DFT results

## CoPtSi4 (No. 123)
DFT (PBEsol) results
DOS near EF (about ±0.2 eV): 0.205 states/eV per atom

## NiSi, (001) film, about 8 Å thick
DFT (LDA) results
DOS near EF (about ±0.2 eV): 0.528 states/eV per atom

## ordered Hf0.5Zr0.5As2 (100) surface (No. 31), 7.3 Å thick
DFT (LDA) results
remark: doubtful
DOS near EF (about ±0.2 eV): 0.248 states/eV per atom

## TlIn (11-20) surface (No. 166), 10.4 Å thick
revPBE results
DOS near EF (about ±0.2 eV): 0.670 states/eV per atom

## tetragonal WSi2 (001) surface (No. 139), 15.7 Å thick
DFT (PBE) results
DOS near EF (about ±0.2 eV): 0.382 states/eV per atom

## WGeSi (No. 107)
DFT (PBE) results
DOS near EF (about ±0.2 eV): 0.161 states/eV per atom
Fermi-surface average of vF: 4.922 10⁵ m/s

## ZrP2 (010) surface (No. 62), 7.0 Å thick
DFT (PBE) results
DOS near EF (about ±0.2 eV): 0.297 states/eV per atom

## PdNiGe2, (100) film, about 9 Å thick, orientation given in the ordered crystal's axes, with platinum in place of the outermost nickel
DFT (r2SCAN) results
DOS near EF (about ±0.2 eV): 0.408 states/eV per atom

## NiAs-type CrTe (10-10) surface, 14.0 Å thick
DFT (PBE) results
DOS near EF (about ±0.2 eV): 0.602 states/eV per atom
spin polarisation of the electronic states near the Fermi level: 47.80 %
maximum site-projected spin moment: 3.696 μ_B

## Ta2NbSi6 (001) surface (No. 21), 13.2 Å thick
DFT (PBEsol) results
DOS near EF (about ±0.2 eV): 0.668 states/eV per atom

## TiTaGe2Si2 (110) surface (No. 22), 4.2 Å thick
DFT (r2SCAN) results
DOS near EF (about ±0.2 eV): 0.363 states/eV per atom

## TaNbC, (11-20) film, about 9 Å thick
DFT (r2SCAN) results
DOS near EF (about ±0.2 eV): 0.529 states/eV per atom

## B2 HfRu (110) surface (No. 221), 6.9 Å thick
DFT (PBE) results
DOS near EF (about ±0.2 eV): 0.672 states/eV per atom

## beta-SrSi2 (110) surface (No. 141), 7.8 Å thick
PBEsol+D3 results
DOS near EF (about ±0.2 eV): 0.469 states/eV per atom

## Sn (001) surface (No. 64), 6.5 Å thick
DFT (PBE) results
remark: doubtful
DOS near EF (about ±0.2 eV): 0.577 states/eV per atom

## ZrTaNb2N4 (P3m1), (11-20) surface, 4.5 Å film
DFT (PBEsol) results
DOS near EF (about ±0.2 eV): 0.763 states/eV per atom

## D03-ordered Fe3Al (110) surface, 8.1 Å thick
DFT (PBE) results
DOS near EF (about ±0.2 eV): 0.987 states/eV per atom
spin polarisation of the electronic states near the Fermi level: -45.79 %
maximum site-projected spin moment: 2.481 μ_B

## TiGeSi (F222)
DFT (PBE) results
DOS near EF (about ±0.2 eV): 0.374 states/eV per atom

## AuIn2, (111) film, ≈11 Å thick, In → Sn substitution at the outermost In sites
DFT (PBEsol) results
remark: doubtful
DOS near EF (about ±0.2 eV): 0.406 states/eV per atom

## Ru2RhCo2 (11-20) surface (No. 160), 5.2 Å thick
DFT (r2SCAN) results
DOS near EF (about ±0.2 eV): 1.276 states/eV per atom
spin polarisation of the electronic states near the Fermi level: -1.01 %
maximum site-projected spin moment: 2.076 μ_B

## YPtGa3 (I-4m2), (100) surface, 4.1 Å film
DFT (PBEsol) results
DOS near EF (about ±0.2 eV): 0.720 states/eV per atom

## TiMoGe2Si2 (100) surface (No. 5), 6.3 Å thick
DFT (r2SCAN) results
DOS near EF (about ±0.2 eV): 0.597 states/eV per atom

## Pd (Fm-3m), (001) surface, 5.9 Å film
DFT (PBEsol) results
DOS near EF (about ±0.2 eV): 2.238 states/eV per atom

## HfWVC3 (P3m1), (11-20) surface, 6.3 Å film
DFT (PBE) results
DOS near EF (about ±0.2 eV): 0.570 states/eV per atom